DFT results

Zr₄P₃S in R-3m, rhombohedral, neutral phosphorus vacancy (site 2 of 2), 32-atom cell; PBEsol; density of states within about 0.4 eV of the Fermi level: 0.515 states/eV per atom
CSi₃ in Cmme, orthorhombic; PBEsol; density of states within about 0.4 eV of the Fermi level: 0.169 states/eV per atom